Computed values

crystal & space group & theory & result \\
\hline
HfMn & Pm-3m & DFT (PBE) & maximum local moment m$_{max}$ 0.99 μB; J$_{s}$ 0.28 T; absolute DOS spin polarization at E$_{F}$ 78 %; energy gain of the FM state over the most stable alternative spin configuration 24 meV per magnetic atom \\
Na$_{2}$Ga$_{2}$As$_{2}$O & R3m & r2SCAN meta-GGA & enthalpy of formation -0.96 eV/atom \\